Calculated properties

PBEsol + Landauer transport gives Ru at the Σ9 (221)[1-10] symmetric tilt grain boundary in fcc Ir (substituting for Ir, 1.13 solute atoms per nm²) (remark: the same calculation in r2SCAN missed its lab check on pure metals' clean boundaries; may not be converged) a solute-induced increase in specific grain boundary resistance of 0.009 fΩ m², an area-normalized resistance of 0.619 fΩ m², an electron reflection coefficient R (mean) of 55.0 % and a ballistic Landauer conductance per unit area of 0.8890 ×10¹⁵ S/m².

LAK + Landauer transport gives C at the Σ3 (112)[1-10] symmetric tilt grain boundary (coherent twin) in bcc W (interstitial solute, areal density 8.13 nm⁻²) (remark: the same calculation in r2SCAN missed its lab check on pure metals' clean boundaries; may not be converged) a solute-induced increase in specific grain boundary resistance of 0.55 fΩ m², an area-normalized resistance of 1.65 fΩ m², an electron reflection coefficient R (mean) of 54.7 % and a ballistic Landauer conductance per unit area of 0.3312 ×10¹⁵ S/m².